crystal; system; theory; remark; core-level Hf 4f7/2 binding-energy shift (relative to the substrate's own line) [eV]
monoclinic HfO2(-111) hydroxylated to 2.3 bridged and 2.3 terminal OH groups/nm²; "surface Hf atom (bonded to 6 O, and to O of the adsorbate; 1.5 Å below the adsorbate-free surface's top heavy atom) beside the adsorbed product of the step O-AlMe(OiPr)* + H2O → O-Al(OH)(OiPr)* + CH4 (earlier: AlMe2(OiPr) monomer binds at O-H and loses Me as CH4), at a coverage of 0.76/nm²"; PBEsol ΔSCF on r²SCAN+rVV10 geometries; "its lab check passed, but had no case like this; the product may have lower forms; less sure for a transition metal in a compound"; 0.22